First-principles data

According to DFT-r2SCAN, ScPtGe (space group No. 62) has an energy required to release solid Sc of 2.51 eV per atom.